{"compound": "Ti6PdBi", "space_group": "Pm-3, #200", "system": "Pb-on-Bi substitution, 1 of 4 replaced", "method": "r2SCAN+SOC", "density of states N(E) averaged over approximately EF ± 0.4 eV [states/eV per atom]": 1.021}
{"compound": "Ni5GaSe8", "space_group": "I-4m2", "system": "neutral Se vacancy (next to 4 Ni), 28-atom cell", "method": "HSE06", "density of states N(E) averaged over approximately EF ± 0.4 eV [states/eV per atom]": 0.404}
{"compound": "InCu3Ni2Sn2", "space_group": "C2/m, #12", "method": "AM05", "remark": "doubtful: the cells may differ in a second way, such as a distortion that only some of them made, so their differences needn't come from the stated change", "density of states N(E) averaged over approximately EF ± 0.4 eV [states/eV per atom]": 0.344}
{"compound": "V3Fe", "space_group": "Pm-3n, #223", "method": "OFR2", "density of states N(E) averaged over approximately EF ± 0.4 eV [states/eV per atom]": 0.839}
{"compound": "MgNiSi", "space_group": "Pnma, #62", "method": "MS-B86bl", "density of states N(E) averaged over approximately EF ± 0.4 eV [states/eV per atom]": 0.360}
{"compound": "La3Ag2NiGaSn2", "space_group": "Amm2", "method": "HSE06", "density of states N(E) averaged over approximately EF ± 0.4 eV [states/eV per atom]": 0.471, "formation energy referenced to the P-62m phases of La3Ag2NiSn3 and La3Ag2NiGa3 [meV/atom]": -4.926}
{"compound": "HfTaNb2S8", "system": "Te-on-S substitution (next to 2 Nb and 1 Ta) in a sheet, 1 of 24 replaced", "method": "r2SCAN", "density of states N(E) averaged over approximately EF ± 0.4 eV [states/eV per atom]": 0.365}
{"compound": "Si7C", "space_group": "Pm", "system": "As substituting for Si (site 2 of 7), 1 in 28", "method": "HISS", "density of states N(E) averaged over approximately EF ± 0.4 eV [states/eV per atom]": 0.112}
{"compound": "TaNbMo2", "space_group": "P4/mmm", "system": "W substituting for Mo, 25% W", "method": "vdW-DF3-opt1", "density of states N(E) averaged over approximately EF ± 0.4 eV [states/eV per atom]": 0.710}
{"compound": "MoAl5", "space_group": "C2/c", "system": "Sb substituting for Mo, 1 in 6", "method": "PBEsol", "density of states N(E) averaged over approximately EF ± 0.4 eV [states/eV per atom]": 0.374}
{"compound": "CuNiP", "space_group": "F-43m, #216", "system": "Au-on-Ni substitution, 1 of 8 replaced", "method": "LDA", "density of states N(E) averaged over approximately EF ± 0.4 eV [states/eV per atom]": 0.582}
{"compound": "TaNbW2", "space_group": "Pmmm, #47", "system": "neutral Ta vacancy, 32-atom host supercell", "method": "SOGGA", "density of states N(E) averaged over approximately EF ± 0.4 eV [states/eV per atom]": 0.741}
{"compound": "Ni5Ge2", "space_group": "Cccm, #66", "method": "LDA", "density of states N(E) averaged over approximately EF ± 0.4 eV [states/eV per atom]": 0.704}
{"compound": "TaNbN2", "space_group": "P-3m1, #164", "system": "neutral Ta vacancy, 36-atom host supercell", "method": "r2SCAN", "density of states N(E) averaged over approximately EF ± 0.4 eV [states/eV per atom]": 0.325}
{"compound": "Rh6NiPt", "space_group": "Cmmm, #65", "method": "HSEsol", "density of states N(E) averaged over approximately EF ± 0.4 eV [states/eV per atom]": 0.737, "spin polarisation in the vicinity of the Fermi level [%]": 4.66, "largest atomic spin magnetic moment [Bohr magnetons]": 1.377}
{"compound": "SrIn", "space_group": "C2/m, #12", "method": "r2SCAN", "density of states N(E) averaged over approximately EF ± 0.4 eV [states/eV per atom]": 0.349}
{"compound": "Ru3Pt5Al8", "space_group": "Pm-3m, #221", "method": "LAK", "remark": "doubtful", "density of states N(E) averaged over approximately EF ± 0.4 eV [states/eV per atom]": 0.404}
{"compound": "Ba3RuN3", "space_group": "P6_3/m, #176", "system": "neutral N vacancy, 28-atom host supercell", "method": "HSEsol", "remark": "doubtful: the cells may be in different spin or electronic states, so their differences needn't come from the stated change", "density of states N(E) averaged over approximately EF ± 0.4 eV [states/eV per atom]": 0.462}
{"compound": "SrAuP", "space_group": "Immm, #71", "system": "Sb-on-P substitution, 1 of 8 replaced", "method": "HSE06", "remark": "doubtful", "density of states N(E) averaged over approximately EF ± 0.4 eV [states/eV per atom]": 0.073}
{"compound": "MgYScAl", "space_group": "F-43m", "method": "PBEsol", "density of states N(E) averaged over approximately EF ± 0.4 eV [states/eV per atom]": 0.657}
{"compound": "RuRhAlSi", "space_group": "F-43m, #216", "system": "neutral Al antisite on the Si site, 32-atom host supercell", "method": "r2SCAN", "density of states N(E) averaged over approximately EF ± 0.4 eV [states/eV per atom]": 0.259}
{"compound": "TiNb3CN3", "space_group": "Pm-3m", "system": "neutral C vacancy, 32-atom cell", "method": "HSE06", "density of states N(E) averaged over approximately EF ± 0.4 eV [states/eV per atom]": 0.359}
{"compound": "TiZnIn2", "space_group": "P4/mmm, #123", "method": "SCAN+rVV10", "density of states N(E) averaged over approximately EF ± 0.4 eV [states/eV per atom]": 0.356}
{"compound": "Ti2Rh2Ni2GaAl", "space_group": "P-4m2, #115", "system": "neutral Al antisite on the Ga site, 32-atom host supercell", "method": "TM", "density of states N(E) averaged over approximately EF ± 0.4 eV [states/eV per atom]": 0.842}